First-principles data

Formula & Symmetry & System & Theory & Electronic density of states near the Fermi level (within about 0.2 eV) [states/eV per atom] \\
\hline
SrAuBi & P$\bar{6}$m2 & (11$\bar{2}$0) facet, 7.2 Å thick layer & HLE17 & 0.217 \\